[ωB97M-V//ωB97X-D3(BJ)] gas-phase dissociation BEtCl2⁻ → BCl2⁻ + C2H5 (remark: not checked against measurements; the ion is at best metastable): fragmentation energy at 0 K = 3.00 eV
[B2GP-PLYP-D3(BJ)//ωB97X-D3(BJ)] gas-phase dissociative electron attachment e⁻ + HfCl2(OMe) → HfCl(OMe) + Cl⁻ (remark: not checked against measurements; the spin-orbit correction may lower a closed shell slightly too much): thermochemical threshold E_th(0 K) = 1.59 eV
[RPBE//r2SCAN+rVV10] silicon (100)-(2×1) with a single hydrogen on each dimer atom, after 5.1 H per nm² are replaced by bromine, A = 1.18 nm² per surface cell (remark: r2SCAN+rVV10 missed its lab check on level shifts): modification-induced vacuum level shift, measured against the potential deep inside the slab = 0.66 eV
[HSE06 (partly with r2SCAN force constants) + T-matrix and Boltzmann transport] alpha-beryllium oxide, interstitial hydrogen atom, defects of charge -1 at 1×10²⁰ cm⁻³, no scattering by free electrons or holes, mean over crystal directions (remark: the same calculation in r2SCAN missed its lab check on dopants that give free carriers; the defect's scattering is probably a little low): reduction in lattice thermal conductivity at room temperature = 46 %, additional thermal resistivity at room temperature = 2.2 m K/kW